{"formula": "trigonal LiSbTe2", "sg": "P-3m1, no. 164", "case": "-3% strain along the [0001] axis, no transverse cell relaxation", "xc": "MACE-MPA-0 (machine-learned potential)", "lowest optical phonon at the zone centre (negative if imaginary) [cm⁻¹]": 69.45}
{"formula": "trigonal Te", "case": "uniaxial [1-100] strain of -1.5%", "xc": "PBEsol+D4", "lowest optical phonon at the zone centre (negative if imaginary) [cm⁻¹]": 78.45}
{"formula": "tetragonal Na2Mg3P2S", "sg": "P4/mmm, no. 123", "xc": "SevenNet-0 (machine-learned potential)", "lowest optical phonon at the zone centre (negative if imaginary) [cm⁻¹]": 57.19}
{"formula": "chalcopyrite BeSiN2", "case": "+1.6% strain along the [001] axis, no transverse cell relaxation", "xc": "DFT (PBEsol)", "lowest optical phonon at the zone centre (negative if imaginary) [cm⁻¹]": 429.8, "mean electronic relative permittivity": 4.634, "long-wavelength refractive index (mean over directions)": 2.153, "birefringence (extraordinary less ordinary index)": 0.016}
{"formula": "tetragonal Ga2CdPdBa", "sg": "P4/nmm, no. 129", "xc": "MACE-MPA-0 (machine-learned potential)", "lowest optical phonon at the zone centre (negative if imaginary) [cm⁻¹]": 47.38}
{"formula": "tetragonal LiH2N", "sg": "P42/ncm, no. 138", "xc": "PBE+D3(BJ)", "lowest optical phonon at the zone centre (negative if imaginary) [cm⁻¹]": 137.0, "mean electronic relative permittivity": 3.028, "long-wavelength refractive index (mean over directions)": 1.740, "birefringence (extraordinary less ordinary index)": -0.045}
{"formula": "Ni6AlBi", "sg": "Pmm2", "xc": "PET-OMat-S (machine-learned potential)", "lowest optical phonon at the zone centre (negative if imaginary) [cm⁻¹]": 98.73}
{"formula": "monoclinic Zn5Ni4Pt", "sg": "C2/m, no. 12", "xc": "PET-OMat-S (machine-learned potential)", "lowest optical phonon at the zone centre (negative if imaginary) [cm⁻¹]": 70.78}
{"formula": "rhombohedral Al5Co", "sg": "R-3c, no. 167", "xc": "DFT-LDA", "lowest optical phonon at the zone centre (negative if imaginary) [cm⁻¹]": -94.69}
{"formula": "Ge2As2Te5", "sg": "P-3m1", "case": "-1.2% biaxial strain in the (0001) plane", "xc": "rVV10", "lowest optical phonon at the zone centre (negative if imaginary) [cm⁻¹]": -66.74}
{"formula": "gamma′-Co3Nb", "case": "(001) biaxial strain, ε∥ = -3%, ε⊥ = 0", "xc": "PET-OMAD-S (machine-learned potential)", "lowest optical phonon at the zone centre (negative if imaginary) [cm⁻¹]": 202.9}
{"formula": "trigonal Hg2Cd4SSe5", "sg": "P3m1, no. 156", "xc": "PET-OMat-S (machine-learned potential)", "lowest optical phonon at the zone centre (negative if imaginary) [cm⁻¹]": 18.55}
{"formula": "delta-WN", "sg": "P-6m2, no. 187", "xc": "DFT-LDA", "lowest optical phonon at the zone centre (negative if imaginary) [cm⁻¹]": 502.9}
{"formula": "tetragonal Ru2PbSrO6", "sg": "P4/mmm, no. 123", "xc": "SevenNet-0 (machine-learned potential)", "lowest optical phonon at the zone centre (negative if imaginary) [cm⁻¹]": -120.0}
{"formula": "WZ GaAs", "xc": "PET-MAD-S 1.6 (machine-learned potential)", "lowest optical phonon at the zone centre (negative if imaginary) [cm⁻¹]": 63.04}
{"formula": "tetragonal Ti7C3N4", "sg": "I4mm, no. 107", "xc": "PET-OMat-S (machine-learned potential)", "lowest optical phonon at the zone centre (negative if imaginary) [cm⁻¹]": 120.4}
{"formula": "rhombohedral Pb2SeTe", "sg": "R-3m, no. 166", "case": "under biaxial strain of +0.5% in the (0001) plane", "xc": "DFT (PBE)", "lowest optical phonon at the zone centre (negative if imaginary) [cm⁻¹]": 12.96}
{"formula": "orthorhombic SnPbSSe", "sg": "Pmm2, no. 25", "xc": "DFT (r2SCAN)", "lowest optical phonon at the zone centre (negative if imaginary) [cm⁻¹]": -27.86}
{"formula": "SnGeSi2O8", "sg": "Immm", "case": "+4.5% shear strain between [001] and [100]", "xc": "DFT (PBEsol)", "lowest optical phonon at the zone centre (negative if imaginary) [cm⁻¹]": 131.8, "mean electronic relative permittivity": 4.002, "long-wavelength refractive index (mean over directions)": 2.000}
{"formula": "La2Si2O7", "sg": "P21/m", "case": "+1.5% biaxial strain in the (001) plane, other dimensions held", "xc": "DFT (PBEsol)", "lowest optical phonon at the zone centre (negative if imaginary) [cm⁻¹]": 60.75, "mean electronic relative permittivity": 3.358, "long-wavelength refractive index (mean over directions)": 1.832, "experiment": "unstrained La2Si2O7 (phase not stated): refractive index = 1.762 (at 589 nm, greatest principal value)"}
{"formula": "ZrNb3Si4", "sg": "Pm", "xc": "PET-MAD-S 1.6 (machine-learned potential)", "lowest optical phonon at the zone centre (negative if imaginary) [cm⁻¹]": 149.4}
{"formula": "trigonal TaCr3CN3", "sg": "P3m1, no. 156", "case": "uniaxial [0001] strain of +1.6%", "xc": "PET-MAD-S 1.6 (machine-learned potential)", "lowest optical phonon at the zone centre (negative if imaginary) [cm⁻¹]": 135.2}
{"formula": "tetragonal Ga2SbBi", "sg": "P4mm, no. 99", "case": "6 GPa", "xc": "vdW-DF2", "remark": "doubtful: it relaxed to a cell whose proportions differ from the given one's by over 8%", "lowest optical phonon at the zone centre (negative if imaginary) [cm⁻¹]": 55.92}
{"formula": "Mg2CdZnO4", "sg": "P4/mmm", "xc": "SevenNet-l3i5 (machine-learned potential)", "lowest optical phonon at the zone centre (negative if imaginary) [cm⁻¹]": 98.94}
{"formula": "Ga2AlSb3", "sg": "Imm2", "case": "at 1.5 GPa", "xc": "PET-MAD-S 1.6+D3(BJ) (machine-learned potential)", "lowest optical phonon at the zone centre (negative if imaginary) [cm⁻¹]": 55.46}
{"formula": "hexagonal GaGdGe", "sg": "P-6m2, no. 187", "xc": "MACE-MPA-0 (machine-learned potential)", "lowest optical phonon at the zone centre (negative if imaginary) [cm⁻¹]": -71.36}
{"formula": "hcp Y", "sg": "P63/mmc, no. 194", "xc": "DFT-LDA", "lowest optical phonon at the zone centre (negative if imaginary) [cm⁻¹]": 85.17}
{"formula": "HfTiSe4", "case": "sheet, on the lattice of HfZrSe4", "xc": "PET-OMat-S (machine-learned potential)", "lowest optical phonon at the zone centre (negative if imaginary) [cm⁻¹]": -116.1}
{"formula": "hexagonal NbTaP2", "sg": "P-6m2, no. 187", "case": "4 GPa", "xc": "DFT (PBE)", "lowest optical phonon at the zone centre (negative if imaginary) [cm⁻¹]": 187.3}
{"formula": "rhombohedral ZnCdAsI", "sg": "R3m, no. 160", "case": "under biaxial strain of -2% in the (0001) plane", "xc": "DFT (PBEsol)", "lowest optical phonon at the zone centre (negative if imaginary) [cm⁻¹]": 36.89}
{"formula": "tetragonal CrTeO6", "sg": "P4mm, no. 99", "xc": "PET-OMat-S (machine-learned potential)", "lowest optical phonon at the zone centre (negative if imaginary) [cm⁻¹]": -119.0}
{"formula": "anatase TiO2", "sg": "I41/amd, no. 141", "case": "under biaxial strain of -2% in the (110) plane", "xc": "DFT (PBEsol)", "lowest optical phonon at the zone centre (negative if imaginary) [cm⁻¹]": 139.4}